DFT results

| Compound | Space group | Method | Remark | Result |
|---|---|---|---|---|
| BaAg2TiS4 | I222 | r2SCAN + spin-orbit coupling | - | magnitude of the valence-band spin splitting 0.00 meV; coefficient α of the SOC-induced valence-band spin splitting 0.14 eV Å; SOC-induced conduction-band spin splitting 0.00 meV; spin-splitting parameter α of the conduction band 0.09 eV Å |
| SrCo₂(HAsO₄)(AsO₄)(OH)·H₂O | P2₁/c, monoclinic | r2SCAN+U | - | average volume per atom 10.6 Å3/atom |
| Tl₃Co₂PaO₆ | C2/m, monoclinic | r2SCAN+U | - | Co–O nearest-neighbor distance 2.18 Å; Pa–O nearest-neighbor distance 2.19 Å; Tl–O nearest-neighbor distance 2.82 Å |
| RbInW₂O₈ | P-3m1, trigonal | r²SCAN | - | in-plane (ab) electron effective mass 5.0 m₀; effective electron mass in the c direction 9.2 m₀ |
| (H₃O)₂SiF₆·2H₂O | P2₁/c, monoclinic | r2SCAN+rVV10 | - | heat of formation -1.80 eV/atom |
| Fe₆GeSi | P4/mmm, tetragonal | r²SCAN | - | on-site magnetic moment m_Ge -0.07 Bohr magnetons; on-site magnetic moment m_Si -0.09 Bohr magnetons |
| Fe₃Rh | P4/mmm, tetragonal | r²SCAN | - | elastic constant C11 298 GPa; elastic constant C12 157 GPa; elastic constant C13 153 GPa; elastic constant C33 291 GPa; elastic constant C44 108 GPa; elastic constant C66 118 GPa |
| Co20Al3B6 | Fm-3m | r²SCAN | metallic, and in good metals electrons carry most of the heat | κ_e at room temperature (Wiedemann–Franz, PBEsol) 11 W/m·K; Pugh ratio (K/G) 2.05; v_l 6.86 km s⁻¹; transverse elastic wave velocity v_t 3.73 km s⁻¹; average speed of sound 4.16 km s⁻¹; Debye temperature (Θ_D) 580 K; κ_L,min 1.8 W/m·K |
| CuAu₂Zn | I-4m2, tetragonal | r²SCAN | - | average volume per atom 15.1 Å3/atom |
| ZrCo6Zn6 | Immm | r²SCAN | - | Bader volume averaged over Zr sites 14.4 Å³; Bader volume averaged over Co sites 12.6 Å³; Bader volume averaged over Zn sites 13.4 Å³ |
| Ag5SbTe6 | C2/m | r2SCAN+rVV10 | - | Ag 4d projected DOS at the Fermi level (states/eV per Ag atom) 0.16; Sb 5s projected DOS at the Fermi level (states/eV per Sb atom) 0.16; Sb 5p projected DOS at the Fermi level (states/eV per Sb atom) 0.16; Te 5s projected DOS at the Fermi level (states/eV per Te atom) 0.014; Te 5p projected DOS at the Fermi level (states/eV per Te atom) 0.73 |
| Mg₄ZnGa₂ | Cmcm, orthorhombic | r²SCAN | - | intensity reflection coefficient at 450 nm 79 %; intensity reflection coefficient at 550 nm 80 %; intensity reflection coefficient at 633 nm 78 %; intensity reflection coefficient at 650 nm 77 % |